{"compound": "Rb3PaGe2Se6", "space_group": "C2/m", "method": "r2SCAN+rVV10", "V_zz(Pa) [×10²¹ V/m²]": 19.1, "asymmetry parameter of the electric field gradient at Pa": 0.05, "V_zz(Ge) [×10²¹ V/m²]": -1.31, "asymmetry parameter of the electric field gradient at Ge": 0.11, "magnitude of the Ge quadrupole coupling constant [MHz]": 6.21, "highest pure quadrupole resonance frequency of germanium [MHz]": 1.03}
{"compound": "CrGaO6Ti", "space_group": "P4_2nm, #102", "method": "r2SCAN+U shifted to the HSE06 gap", "calculated absorption onset relative to the band gap [eV]": 0.30, "threshold energy for direct absorption of 10 per micrometer [eV]": 1.69, "direct-transition absorption coefficient α(589 nm) [per μm]": 32, "ideal PCE at 0.5 μm absorber thickness (direct transitions only) [%]": 24.6}
{"compound": "AgBa3Nb2O9", "space_group": "C2/m, #12", "method": "r2SCAN meta-GGA", "volume [Å³/atom]": 15}
{"compound": "Se5Si2Sr2", "space_group": "P2_1/c, #14", "method": "r2SCAN+rVV10", "conduction-band density-of-states effective mass [mₑ]": 2.1, "conduction-band effective DOS at 300 K [cm^-3]": 7.7e+19, "gap to the next-higher conduction band [eV]": 0.00, "m_h* [mₑ]": 1.4, "hole DOS mass m_dh [mₑ]": 2.0, "N_v at 300 K [cm^-3]": 7.2e+19}
{"compound": "Ir4Mo2Ni3", "space_group": "C2/m, #12", "method": "r2SCAN meta-GGA", "d_NN(Ir–Ir) [angstrom]": 2.57, "minimum molybdenum–nickel bond distance d_min [angstrom]": 2.59, "minimum nickel–iridium bond distance d_min [angstrom]": 2.62}
{"compound": "B2C2Mg", "space_group": "Cmce, #64", "method": "HSE06 hybrid DFT", "calculated bandgap [eV]": 1.9}
{"compound": "C14H14N8NiO2", "space_group": "P2_1/c, #14", "method": "r2SCAN+rVV10", "saturation magnetization [T]": 0.063}
{"compound": "CuNbPt6", "space_group": "P4/mmm, #123", "method": "r2SCAN meta-GGA", "compression modulus [GPa]": 255}